Simulation summary

formula, space group, system, theory, calculated VBM–CBM gap [eV]
HfZrS4, P21/m, "(010) surface, 5.6 Å film", HSE06 hybrid DFT, 1.5